Calculated properties

monoclinic Hf0.5Zr0.5O2, space group P21/c, doped with lanthanum (6.25% of cation sites) and containing 1.56% compensating oxygen vacancies (coherent with the (001) plane of the polar phase at +3% biaxial strain, in its own most stable orientation, one SQS supercell (Hf15Zr15La2O63)) was studied in DFT (PBEsol) (remark: not checked against measurements), where its ⟨ε^S⟩, static relative permittivity equals 20.7, its low-frequency clamped dielectric constant normal to the film, long and twofold axes in-plane equals 22.9, its average ion-clamped dielectric constant ε_∞ equals 5.07, its smallest principal component of the clamped static dielectric tensor equals 17.8, its middle eigenvalue of the static dielectric tensor at fixed strain equals 21.5 and its largest principal static dielectric constant at fixed strain equals 23.0.
an O vacancy near the interface of monoclinic HfO2(001) on amorphous SiO2 (layer: amorphous SiO2, distance from interface 1: 3.4 Å, bonded atoms: 2 Si) was studied in TASK (remark: one site in one model; a metastable level in HSE06; the same calculation in HSE06 missed its lab check), where its thermodynamic transition level ε(+2/+1) referenced to the valence band maximum of monoclinic HfO2 equals 2.10 eV and its thermodynamic transition level ε(+1/0) referenced to the valence band maximum of monoclinic HfO2 equals 1.04 eV.
gaseous Mo(NtBu)(NH2)2⁻ (doublet, anion of: diamido(tert-butylimido)molybdenum) was studied in ωB97X-D3(BJ), where its shortest central atom–ligand distance d(Mo–N) equals 1.736 angstrom, its longest centre–ligand distance r_max(Mo–N) equals 2.018 angstrom, its N-Mo-N bond angle (min.) equals 119 deg and its ∠(N–Mo–N)_max equals 120 deg.
aqueous [Si(C2O4)2(OH)2]²⁻ (octahedral, singlet, ligand bound by 4 carboxyl O; ligand, in any protonation state: oxalate) was studied in ωB97M-V/SMD//B3LYP-D4 with no outer waters, where its smallest Wiberg index between silicon and a coordinated carboxyl oxygen equals 0.43, its largest silicon–carboxyl oxygen Wiberg bond order equals 0.44 and its Si–OH Wiberg bond index equals 0.64.
Within r2SCAN meta-GGA, Zn on a lattice site in face-centered cubic Rh (remark: the same calculation in PBEsol missed its lab check) is found to have a principal value of the isotropic elastic dipole tensor, P (positive = expansive) of -0.4 eV.
The reaction AlMe2(OiPr) → AlC4H10O* + CH3* (AlMe2(OiPr) = isopropoxodimethylaluminium) on a-SiO2 with a surface OH coverage of 4.1 per nm² (slab cell with a surface area of 1.45 nm²) was studied in optB88-vdW//r²SCAN+rVV10 (remark: r2SCAN+rVV10 missed its lab check on barriers; one patch of a glass that a learned potential made; the adsorbed and transition states count from slightly different forms of the surface; the slab has a lower form), where its reaction barrier from the adsorbed state equals 3.69 eV.
Within ωB97M-V//PBE0-D3(BJ), the gas-phase reaction Mo(OtBu)4 → Mo(OtBu)3 + OtBu (remark: not checked against measurements; a ground state's spin is unsure) is found to have a BDE_298 of 319.6 kJ mol⁻¹, a ΔG_r at 298 K and 1 bar of 259 kJ mol⁻¹, a ΔG_r at 500 K and 1 bar of 216 kJ mol⁻¹ and a ΔG_r at 700 K and 1 bar of 173 kJ mol⁻¹.
The reaction In(CH3)3(g) + H* → In(CH3)2* + CH4(g) (exchange with a surface group; the molecule's C atom bonds to the surface group's H atom, and the rest of the molecule stays on the surface) at a surface P atom on H-covered InP(001)-2×2 (one hydrogen atom per dimer, 1.39 nm² surface cell) was studied in transition-state theory on r²SCAN+rVV10 (remark: not checked against measurements), where its decadic logarithm of the rate per available site in 1/s, from the gas phase over the barrier, at 1 Torr and 400 °C equals 0.3, its decadic logarithm of the rate per available site in 1/s, from the gas phase over the barrier, at 1 Torr and 550 °C equals 0.3, its decadic logarithm of the rate per available site in 1/s, from the gas phase over the barrier, at 1 Torr and 700 °C equals 0.3, its log10 k (s⁻¹) for barrier crossing from the adsorbed state, 400 °C equals 5.3, its log10 k (s⁻¹) for barrier crossing from the adsorbed state, 550 °C equals 6.6 and its log10 k (s⁻¹) for barrier crossing from the adsorbed state, 700 °C equals 7.4.
An O atom (neighbours Zn at 1.92 Å (which has 4 O), Zn at 1.97 Å (4 O), Zn at 2.03 Å (4 O), In at 2.22 Å (6 O); 2.7 Å from the defect) at an O vacancy holding two H (charge 0; as two H on metals; the missing O was bonded to 2 In and 2 Zn; nearest metals In at 2.1 Å, Zn at 2.2 Å, Zn at 2.3 Å, In at 2.3 Å and Zn at 3.3 Å) in amorphous In-Zn oxide (In:Zn = 2:1) was studied in HSE06 on r²SCAN geometries (remark: such values missed their lab check; a learned potential made the glass), where its ¹⁷O C_Q equals -2.88 MHz and its electric field gradient asymmetry parameter equals 0.31.
The reaction Ru(EtCp)2 → C14H17Ru* + H* (by C-H scission, on the surface's metal atoms; Ru(EtCp)2 = bis(ethylcyclopentadienyl)ruthenium) at a full inhibitor layer of 1,3-dimethylimidazol-2-ylidene (bound by IMe → C5H7N2* + ½ H2; 3.4 per nm²), less one molecule per cell, on clean TiN(100) (1.78 nm² surface unit cell, gas-phase pressure of 10 Pa) was studied in transition-state theory on rev-vdW-DF2//r²SCAN+rVV10 (remark: not checked against measurements; a higher saddle may lie on the way; an unconfirmed saddle; other bonds change too; with estimated vibrations), where its log10(k_−1/s⁻¹) for the reverse step at 250 °C equals 6.1.
an O vacancy filled by one H in amorphous InGaZnO4 (site average) was studied in HSE06 hybrid DFT (remark: a learned potential made the glass; not checked against measurements; the RPA puts such levels lower in energy; leaves out sites that trap nothing, so probably too deep for the whole film; some of its traps are shallow in r2SCAN, and may ionise in a larger cell), where its (1+/1−) CTL below the CBM equals -0.80 eV and its +1/-1 defect level depth below the conduction band edge (positive = below E_C), after any hop to a lower-energy site in each charge state equals -0.88 eV.
An ordered monolayer of the alcohol C8H18O (R-OH → RO* + H*, R = octyl, H* on a surface anion) on bare monoclinic HfO2(-111) (4.58 molecules per nm², 2 per cell) was studied in rev-vdW-DF2 (remark: protons moved, so the layer isn't quite the equation's product), where its n(gauche) for the tail bonds equals 0 per cell, its ⟨N_bonds⟩ (molecule–surface) equals 1 per molecule and its mean bond length between adsorbate O and surface Hf equals 2.17 angstrom.